Calculated properties

Q: What does DFT-r2SCAN give for AsInO3 [Pnma, no. 62]?
A: The volume is 12.5 Å³ per atom.

Q: What does DFT-r2SCAN give for AlAu4Pd [Amm2, no. 38]?
A: The volume is 16.5 Å³ per atom.

Q: What does DFT-r2SCAN give for Sr2Zn [Pnma, no. 62]?
A: The volume is 37.4 Å³ per atom.

Task: estimate the r2SCAN+rVV10 result for Li2O3Se [P-1, no. 2].
Answer: volume 12.0 Å³ per atom

Task: estimate the r2SCAN+U result for As4Co3O16Zn3 [P2_1/c, no. 14].
Answer: volume 12.3 Å³ per atom

Q: What does r2SCAN+U give for Bi2CdCoO6 [P1]?
A: The volume is 13.7 Å³ per atom.

Q: What does r2SCAN+rVV10 give for Br8K3MgRb3 [R-3m, no. 166]?
A: The volume is 38.2 Å³ per atom.

Task: estimate the r2SCAN+rVV10 result for BiSb2Y3 [P-3m1, no. 164].
Answer: volume 30.1 Å³ per atom

Q: What does DFT-r2SCAN give for Rh5Sc2Si [Pbam, no. 55]?
A: The volume is 14.5 Å³ per atom.

Q: What does DFT-r2SCAN give for Zr2SiAsS2 [P-4m2]?
A: The volume is 17.6 Å³ per atom.

Task: estimate the DFT-r2SCAN result for Au2Ba5 [C2/c, no. 15].
Answer: volume 45.5 Å³ per atom

Task: estimate the DFT-r2SCAN result for WFe4Pt [F-43m].
Answer: volume 12.7 Å³ per atom